Calculated properties

gaseous Ir(C2H4)⁺, triplet, cation of: (ethylene)iridium | ωB97X-D3(BJ) | ZPVE 1.470 eV | harmonic wavenumber of the lowest-frequency vibration 430 cm-1 | highest ν_harm 3230 cm-1
gaseous SnMe2⁺, doublet, cation of: dimethyltin | ωB97X-D3(BJ) | ZPVE 1.930 eV
gaseous Co(CO)(NO)(SMe2)⁺, doublet, cation of: carbonyl(dimethyl sulfide)(nitrosyl)cobalt | ωB97X-D3(BJ) | ZPVE 2.532 eV
gaseous SiCl2(OH2), name: aquadichlorosilicon | ωB97X-D3(BJ) | ZPVE 0.769 eV | harmonic wavenumber of the lowest-frequency vibration 113 cm-1 | highest ν_harm 3823 cm-1
gaseous RuOCl2⁻, doublet, anion of: dichlorooxoruthenium | ωB97X-D3(BJ) | ZPVE 0.132 eV
gaseous InBrI, name: bromoiodoindium | ωB97X-D3(BJ) | ZPVE 0.032 eV
gaseous Hf(OEt)3, name: triethoxohafnium | ωB97X-D3(BJ) | ZPVE 5.729 eV
gaseous TeS⁺, doublet, cation of: tellurium monosulfide | ωB97X-D3(BJ) | ZPVE 0.037 eV | harmonic vibrational frequency 601 cm-1
gaseous Pt(CO)3(NH3), name: amminetricarbonylplatinum | ωB97X-D3(BJ) | ZPVE 1.655 eV
gaseous ZnEt(NHMe)⁻, doublet, anion of: ethyl(methylamido)zinc | ωB97X-D3(BJ) (remark: the ion is at best metastable) | ZPVE 3.147 eV
gaseous Al(MeCp)Me2, name: dimethyl(methylcyclopentadienyl)aluminium | ωB97X-D3(BJ) | ZPVE 5.007 eV
gaseous IrO(OH)2⁺, singlet, cation of: dihydroxooxoiridium | ωB97X-D3(BJ) | ZPVE 0.837 eV | harmonic wavenumber of the lowest-frequency vibration 114 cm-1 | highest ν_harm 3720 cm-1
gaseous CoS, name: cobalt monosulfide | ωB97X-D3(BJ) | ZPVE 0.026 eV | harmonic vibrational frequency 425 cm-1
gaseous MnH(CO)4, name: tetracarbonylhydridomanganese | ωB97X-D3(BJ) | ZPVE 1.128 eV
gaseous AsH2(SMe), name: (methanethiolato)arsine | ωB97X-D3(BJ) | ZPVE 1.516 eV | harmonic wavenumber of the lowest-frequency vibration 180 cm-1 | highest ν_harm 3163 cm-1
gaseous PH2F⁺, doublet, cation of: fluorophosphine | ωB97X-D3(BJ) | ZPVE 0.542 eV
gaseous Se(NH2)⁻, singlet, anion of: amidoselenium | ωB97X-D3(BJ) | ZPVE 0.689 eV
gaseous AsH, name: arsenic monohydride | ωB97X-D3(BJ) | ZPVE 0.138 eV | harmonic vibrational frequency 2220 cm-1
gaseous EtSH, name: ethanethiol | ωB97X-D3(BJ) | ZPVE 2.058 eV
gaseous Zr(MeCp)2Me⁻, singlet, anion of: methylbis(methylcyclopentadienyl)zirconium | ωB97X-D3(BJ) (remark: a ground state's spin is unsure) | ZPVE 6.963 eV
gaseous NbO(OH), name: hydroxooxoniobium | ωB97X-D3(BJ) | ZPVE 0.416 eV
gaseous BCl2(NEt2), name: dichloro(diethylamino)borane | ωB97X-D3(BJ) | ZPVE 4.044 eV
gaseous P(O)H⁻, doublet, anion of: hydridooxophosphorus | ωB97X-D3(BJ) | ZPVE 0.248 eV
gaseous TaCl5(NCMe)⁻, doublet, anion of: (acetonitrile)pentachlorotantalum | ωB97X-D3(BJ) | ZPVE 1.448 eV